Computed values

Task: estimate the r²SCAN result for tetragonal Ni5Cu2Ga in I4/mmm, No. 139.
Answer: partial DOS of Ni 3d states at E_F per eV and Ni atom 0.63, partial DOS of Cu 3d states at E_F per eV and Cu atom 0.18, partial DOS of Ga 4s states at E_F per eV and Ga atom 0.088 and partial DOS of Ga 4p states at E_F per eV and Ga atom 0.17

Task: estimate the r²SCAN result for orthorhombic Pd6Cu2Ag in Fmmm, No. 69.
Answer: partial DOS of Pd 4d states at E_F per eV and Pd atom 0.98, partial DOS of Cu 3d states at E_F per eV and Cu atom 0.29 and partial DOS of Ag 4d states at E_F per eV and Ag atom 0.19

Q: What does r²SCAN give for orthorhombic CaPd6In5 in Cmmm, No. 65?
A: The partial DOS of Ca 3d states at E_F per eV and Ca atom is 0.23, the partial DOS of Pd 4d states at E_F per eV and Pd atom is 0.19, the partial DOS of In 5s states at E_F per eV and In atom is 0.071 and the partial DOS of In 5p states at E_F per eV and In atom is 0.33.

Q: What does r²SCAN+rVV10 give for monoclinic CsPdTe in C2/m, No. 12?
A: The partial DOS of Pd 4d states at E_F per eV and Pd atom is 0.35, the partial DOS of Te 5s states at E_F per eV and Te atom is 0.014 and the partial DOS of Te 5p states at E_F per eV and Te atom is 0.48.

Task: estimate the r²SCAN result for orthorhombic IrPd2Zn8 in Immm, No. 71.
Answer: partial DOS of Ir 5d states at E_F per eV and Ir atom 0.53, partial DOS of Pd 4d states at E_F per eV and Pd atom 0.15 and partial DOS of Zn 3d states at E_F per eV and Zn atom 0.007

Q: What does r²SCAN give for tetragonal La2Ir3AgAs4 in P-4m2, No. 115?
A: The partial DOS of La 5d states at E_F per eV and La atom is 0.37, the partial DOS of La 4f states at E_F per eV and La atom is 0.10, the partial DOS of Ir 5d states at E_F per eV and Ir atom is 0.63, the partial DOS of Ag 4d states at E_F per eV and Ag atom is 0.11, the partial DOS of As 4s states at E_F per eV and As atom is 0.048 and the partial DOS of As 4p states at E_F per eV and As atom is 0.27.

Task: estimate the r²SCAN result for tetragonal Mg3PdAu2 in P4/mmm, No. 123.
Answer: partial DOS of Pd 4d states at E_F per eV and Pd atom 0.16 and partial DOS of Au 5d states at E_F per eV and Au atom 0.051

Q: What does r²SCAN give for orthorhombic FePd5Pt2 in Pbam, No. 55?
A: The partial DOS of Fe 3d states at E_F per eV and Fe atom is 0.37, the partial DOS of Pd 4d states at E_F per eV and Pd atom is 0.81 and the partial DOS of Pt 5d states at E_F per eV and Pt atom is 0.89.